r2SCAN+rVV10 run on Hf0.5Zr0.5O2:Ag (6.25 cat%) in the monoclinic P21/c phase with compensating V_O on 4.69% of sites, zero pressure, one Hf15Zr15Ag2O61 SQS (remark: not checked against measurements) finished: energy relative to the polar Pca21 phase = -29.2 meV per formula unit
LDA run on HfO2 in the tetragonal P42/nmc structure with Gd replacing 6.25% of the cations and F replacing 3.12% of the anions, zero pressure, one Hf30Gd2O62F2 SQS (remark: the same calculation in r2SCAN+rVV10 missed its lab check) finished: energy relative to the polar Pca21 phase = 57.7 meV per formula unit
HSE06 on r2SCAN+rVV10 geometries run on antipolar orthorhombic (Pbca) HfO2 with S on 3.12% of the anion sites, σ = 0, Hf32O62S2 supercell (remark: not checked against measurements) finished: energy relative to the polar Pca21 phase = -21.9 meV per formula unit
LDA run on Sc/P co-substituted Hf0.5Zr0.5O2 (monoclinic, P21/c) with cation fractions of 9.38% and 9.38%, respectively, zero pressure, one Hf13Zr13Sc3P3O64 SQS (remark: not checked against measurements) finished: energy relative to the polar Pca21 phase = -67.6 meV per formula unit
r2SCAN+rVV10 run on antipolar orthorhombic (Pbca) HfO2 with S on 6.25% of the anion sites, stress-free, Hf32O60S4 cell (remark: not checked against measurements) finished: energy relative to the polar Pca21 phase = -32.1 meV per formula unit
r2SCAN+rVV10 run on Sc,H-codoped monoclinic Hf0.5Zr0.5O2 (P21/c) with Sc on 6.25% of cation sites and H on 3.12% of anion sites, zero pressure, one Hf15Zr15Sc2O62H2 SQS (remark: not checked against measurements) finished: energy relative to the polar Pca21 phase = -43.4 meV per formula unit
HSE06 on r2SCAN+rVV10 geometries run on Y/W co-substituted HfO2 (monoclinic, P21/c) with cation fractions of 6.25% and 3.12%, respectively, zero pressure, one Hf29Y2WO64 SQS (remark: not checked against measurements) finished: energy relative to the polar Pca21 phase = -60.3 meV per formula unit
PBEsol run on antipolar orthorhombic (Pbca) Hf0.5Zr0.5O2 with Sc on 12.5% of the cation sites and W on 6.25% of the cation sites, stress-free, one quasi-random Hf13Zr13Sc4W2O64 cell (remark: not checked against measurements) finished: energy relative to the polar Pca21 phase = -7.0 meV per formula unit